First-principles data

formula  space group  theory  result
TiH  No. 225  r2SCAN+rVV10  volume 9.0 Å^3/atom
NaIn(OH)4  P1  DFT-PBEsol  maximum e33 over all orientations 0.70 C/m2; maximum piezoelectric coupling k² of a plate's thickness-extension mode 7.0 %
PtCo2SrO6  No. 65  DFT-r2SCAN  crystallographic density Dx 7.78 g/cc; cohesive energy 4.81 eV atom⁻¹; D(EF) 0.335 per eV per atom
MgNaSb  No. 186  DFT-r2SCAN  E_f -0.60 eV atom⁻¹
Ga2MgS4  No. 82  DFT-HSE06  theoretical E_gap 3.97 eV
TlHgInTe4  I-4  DFT-r2SCAN  net magnetization 0.00 Bohr magnetons per atom
KIO3  No. 121  DD-r2SCANH with spin-orbit coupling  DD-r²SCANH direct–fundamental gap difference Eg,dir − Eg 0.00 eV
Zr2SiSb3  No. 115  DFT-r2SCAN  volume 22.2 Å^3/atom
Tl3BiSe3  R3m  DFT-r2SCAN  crystallographic density Dx 7.84 g/cc; decomposition energy ΔEd (compound minus competing phases) 51 meV per atom; cohesive energy 2.73 eV atom⁻¹
Ti8SrBa7O24  No. 160  r2SCAN+rVV10  pressure dependence of the mean index of refraction d⟨n⟩/dP 12.96 10⁻³ per GPa; maximum stress-optic constant C 77.27 per TPa; highest AO figure of merit for longitudinal acoustic waves 30.24 10⁻¹⁵ s³/kg; maximum n⁷p²/(ρv) for Brillouin scattering 1342 10⁻⁹ m² s/kg
V2ZrH6  No. 139  DFT-r2SCAN  maximum zone-center phonon frequency without the nonanalytic correction 1324 cm^-1; frequency of the lowest-lying optical mode 154 cm^-1; vibrational frequency of hydrogen moving in phase with its own copies 1170 cm^-1
SnSr4S5  No. 87  r2SCAN+rVV10  volume 26.7 Å^3/atom